Calculated properties

At the rev-vdW-DF2 on r2SCAN+rVV10 geometries level, one Ga atom on an ideal, vacancy-free InSe ML membrane (freestanding) (remark: the same calculation in r2SCAN+rVV10 missed its lab check; may not be converged) shows an E_sheet + E_free atom − E_sheet+atom at the most stable site of 1.35 eV and an energy at the penetration transition state, referenced to the free atom of 0.16 eV.